DFT results

orthorhombic Cu3InO2 in Cmce, (110) surface plane, 9.2 Å film
functional: N12
remark: doubtful: it includes the strain energy of another functional's geometry
surface energy σ: 0.4 J m-2

tetragonal GaMg4Sn5 in P4/mmm, (110) surface plane, 9.4 Å film
functional: DFT (r2SCAN)
E_vac − E_F: 4.0 eV

CsCaMnCl6 in C2, (100) surface, 13.8 Å film
functional: DFT-PBEsol
EA: 5.8 eV

tetragonal AsCu2GaSe4 in I-42m, (100) surface plane, 5.7 Å film
functional: r²SCAN+D3(BJ)+SOC
remark: doubtful: it includes the strain energy of another functional's geometry
surface energy σ: 0.6 J m-2

orthorhombic CsI5Rb4 in Immm
functional: PET-OMat-S (machine-learned potential)
lowest zone-centre optic mode frequency (negative when imaginary): 21.29 1/cm

monoclinic GePd3RuSi3 in Pm
functional: DFT (r2SCAN)
V/N: 15 Å³ per atom

tetragonal Al8Ba4Ga6GeSi in I-42m
functional: SG4
alloy formation enthalpy from the P-4m2 parent compounds Ba2Ga3Al4Ge and Ba2Ga3Al4Si: -0.399 meV atom⁻¹

BiAlB2O6 in C2, Zn substituting for Al, 1 in 4
functional: DFT (r2SCAN)
total magnetic moment per cell: 1 μB
largest single-site spin moment (m_max): 0.197 μB

trigonal GeSi4Sn in P-3m1, neutral vacancy on the Si sublattice (V_Si) (site 3 of 4), 36-atom cell
functional: vdW-DF3-opt1
density of states within about 0.4 eV of the Fermi energy: 0.195 states/eV per atom

hexagonal close-packed aluminum
functional: hybrid DFT (HSE06)
density of states within about 0.4 eV of the Fermi energy: 0.363 states/eV per atom

trigonal BaIr2O6 in P-31m, neutral vacancy on the O sublattice (V_O), 27-atom cell, from the pure elements
functional: DFT-PBEsol
defect formation enthalpy ΔH_f: 2.8 eV

trigonal S6Se2Sn3Ti in P3m1, neutral Li interstitial defect (Li_i), 36-atom cell, from the pure elements
functional: MACE-MPA-0+D3(BJ) (machine-learned potential)
defect formation enthalpy ΔH_f: -2.2 eV

tetragonal AgBa2O4 in I4/mmm, (001) surface plane, 12.9 Å film
functional: r²SCAN+rVV10
E_vac − E_F: 3.6 eV

tetragonal Hf3Mn2Pd in P4/mmm, (110) surface plane, 9.0 Å film
functional: AM05
remark: doubtful: it includes the strain energy of another functional's geometry
surface energy σ: 2.8 J m-2

orthorhombic AgCsSe4 in P212121, (001) surface plane, 13.9 Å film
functional: hybrid DFT (HSE06)
EA: 2.4 eV

trigonal Bi4Sb2Se3Te6 in P3m1, neutral Sb-on-Bi antisite (Sb_Bi) (site 2 of 4), 45-atom cell, from the pure elements
functional: DFT (LDA)
remark: doubtful: it includes the strain energy of another functional's geometry
defect formation enthalpy ΔH_f: 0.3 eV

hexagonal CaHPZn in P63mc, (11-20) surface plane, 9.9 Å film
functional: BLYP
remark: doubtful: it includes the strain energy of another functional's geometry
surface energy σ: 0.6 J m-2

orthorhombic Ca2Ge3Pd4Sn in C222, Al dopant on a Ge site (Al_Ge) (4-fold site), 1 in 9
functional: DFT (LDA)
density of states within about 0.4 eV of the Fermi energy: 0.468 states/eV per atom

orthorhombic CoNi2Rb2S4 in Fmmm, neutral H interstitial defect (H_i), 36-atom cell, from the pure elements
functional: DFT-PBEsol
defect formation enthalpy ΔH_f: 0.1 eV

rhombohedral BrCsO3 in R3m, (11-20) surface plane, 12.9 Å film
functional: PBEsol+D3
remark: doubtful: it includes the strain energy of another functional's geometry
surface energy σ: 0.4 J m-2

monoclinic P2S6Se10Sn6Ti3 in Cm, middle pair
functional: MS0
remark: doubtful: it includes the strain energy of another functional's geometry
defect pairing energy (negative when pairing is favourable): -0.126 eV

tetragonal Ag5Hf in P4/mmm
functional: HISS
computed E_gap: 0.0 eV

r-boron nitride in R3m
functional: r²SCAN+rVV10
unit-cell parameter a: 2.500 angstrom
c-axis lattice parameter: 9.759 angstrom
measured: a = 2.504, c = 10.01 Å (rhombohedral, hexagonal axes)

rhombohedral MoS4Ta in R3m, Fe dopant on a Ta site (Fe_Ta), 1 in 4
functional: rVV10
density of states within about 0.4 eV of the Fermi energy: 0.186 states/eV per atom